CaAuHg3 (space group I4mm) (on the lattice of CaAuZn3) was studied in HSE, where its density of electronic states g(E) within roughly 0.2 eV on either side of the Fermi level equals 0.332 states/eV per atom.

BaAgZnAs2 (space group I-4m2) was studied in DFT-LDA, where its density of electronic states g(E) within roughly 0.2 eV on either side of the Fermi level equals 0.385 states/eV per atom.

Cu2NiIn (space group P4/mmm) was studied in DFT-LDA, where its density of electronic states g(E) within roughly 0.2 eV on either side of the Fermi level equals 0.463 states/eV per atom and its mean carrier speed at the Fermi energy equals 6.144 10⁵ m/s.

Within LAK, WRh4 (space group I4/mmm) is found to have a density of electronic states g(E) within roughly 0.2 eV on either side of the Fermi level of 0.936 states/eV per atom.

Zr2MoAg (space group P4/mmm) was studied in DFT-LDA, where its density of electronic states g(E) within roughly 0.2 eV on either side of the Fermi level equals 0.815 states/eV per atom and its mean carrier speed at the Fermi energy equals 3.870 10⁵ m/s.

Cd5Se4Te (space group R-3m) was studied in HISS, where its density of electronic states g(E) within roughly 0.2 eV on either side of the Fermi level equals 0.071 states/eV per atom.

Within HISS, Ag2Te2Se (space group C2/m) is found to have a density of electronic states g(E) within roughly 0.2 eV on either side of the Fermi level of 0.334 states/eV per atom.

ZrTi2Se6 (space group P-3m1) (ε_[1-100] = -1.2%, uniaxial) was studied in mBEEF, where its density of electronic states g(E) within roughly 0.2 eV on either side of the Fermi level equals 0.127 states/eV per atom.

WRu2Ge (space group P4/mmm) was studied in vdW-DF3-opt1, where its density of electronic states g(E) within roughly 0.2 eV on either side of the Fermi level equals 0.690 states/eV per atom and its mean carrier speed at the Fermi energy equals 4.834 10⁵ m/s.

Zn3SnO (space group Pm-3m) was studied in r²SCAN, where its density of electronic states g(E) within roughly 0.2 eV on either side of the Fermi level equals 0.320 states/eV per atom.

Within r2SCAN-L, Mg2AuAg (space group Fm-3m) is found to have a density of electronic states g(E) within roughly 0.2 eV on either side of the Fermi level of 0.275 states/eV per atom and a mean carrier speed at the Fermi energy of 12.54 10⁵ m/s.

Within HSE, NiW3B4 (space group Cm) ([100]–[010] shear strain: +5.4%) is found to have a density of electronic states g(E) within roughly 0.2 eV on either side of the Fermi level of 0.239 states/eV per atom, a strain energy Es of 19.31 meV atom⁻¹ and a shearing stress (τ) of 11.59 GPa.

Within LAK, BaLa3 (space group P4/mmm) is found to have a density of electronic states g(E) within roughly 0.2 eV on either side of the Fermi level of 1.436 states/eV per atom and a mean carrier speed at the Fermi energy of 3.037 10⁵ m/s.

Hf2IrRh (space group Fm-3m) (on the lattice of Y2IrRh) was studied in GGA-PBEsol, where its density of electronic states g(E) within roughly 0.2 eV on either side of the Fermi level equals 0.913 states/eV per atom, its mean carrier speed at the Fermi energy equals 4.641 10⁵ m/s, its direction-averaged ωp equals 5.590 eV and its orientation-averaged ρλ product equals 8.018 10⁻¹⁶ Ω m².

TaTi2SiC4 (space group P3m1) (ε_[0001] = -0.8%, uniaxial) was studied in GGA-PBEsol, where its density of electronic states g(E) within roughly 0.2 eV on either side of the Fermi level equals 0.281 states/eV per atom, its strain energy Es equals 0.456 meV atom⁻¹ and its uniaxial stress σ (positive in tension) equals -1.543 GPa.

Ca3Zn2Ga (space group P4/mmm) (-1% biaxial strain in the (100) plane) was studied in DFT-LDA, where its density of electronic states g(E) within roughly 0.2 eV on either side of the Fermi level equals 0.543 states/eV per atom.

Within r2SCAN+SOC, Pd2In3 (space group P-3m1) is found to have a density of electronic states g(E) within roughly 0.2 eV on either side of the Fermi level of 0.280 states/eV per atom.

ScZrSn (space group I4mm) was studied in AM05, where its density of electronic states g(E) within roughly 0.2 eV on either side of the Fermi level equals 1.549 states/eV per atom and its mean carrier speed at the Fermi energy equals 2.310 10⁵ m/s.

Within HSE, CaMgAgY (space group F-43m) (+2.4% uniaxial strain along [110]) is found to have a density of electronic states g(E) within roughly 0.2 eV on either side of the Fermi level of 0.640 states/eV per atom, a mean carrier speed at the Fermi energy of 5.453 10⁵ m/s, a strain energy Es of 2.723 meV atom⁻¹ and a uniaxial stress σ (positive in tension) of 1.387 GPa.

Within GGA-PBEsol, La2InCu (space group Fm-3m) is found to have a density of electronic states g(E) within roughly 0.2 eV on either side of the Fermi level of 1.125 states/eV per atom, a mean carrier speed at the Fermi energy of 2.791 10⁵ m/s, a Hill-averaged shear modulus GH of 11.77 GPa, an E_VRH of 32.89 GPa, an elastic stiffness coefficient c11 of 61.94 GPa and an elastic stiffness coefficient c12 of 49.29 GPa.

FeSi2 (space group Fm-3m) (+3.6% isotropic strain within the (001) plane) was studied in MS-PBEl, where its density of electronic states g(E) within roughly 0.2 eV on either side of the Fermi level equals 0.845 states/eV per atom, its mean carrier speed at the Fermi energy equals 4.191 10⁵ m/s, its strain energy Es equals 15.12 meV atom⁻¹ and its average in-plane stress (tensile positive) equals 5.897 GPa.

VTiSiGe3 (space group C2) was studied in HSE, where its density of electronic states g(E) within roughly 0.2 eV on either side of the Fermi level equals 0.275 states/eV per atom.

Within HSE, L12 Ag3In ([110]–[001] shear strain: +5.4%) is found to have a density of electronic states g(E) within roughly 0.2 eV on either side of the Fermi level of 0.245 states/eV per atom, a mean carrier speed at the Fermi energy of 14.05 10⁵ m/s and a shearing stress (τ) of 2.603 GPa.

LaRhCo2 (space group R-3m) was studied in GGA-PBEsol, where its density of electronic states g(E) within roughly 0.2 eV on either side of the Fermi level equals 1.187 states/eV per atom, its mean carrier speed at the Fermi energy equals 2.158 10⁵ m/s, its spin polarisation of the electronic states near the Fermi level equals -62.35 %, its Hill-averaged shear modulus GH equals 43.30 GPa, its E_VRH equals 115.7 GPa and its elastic stiffness coefficient c11 equals 271.1 GPa.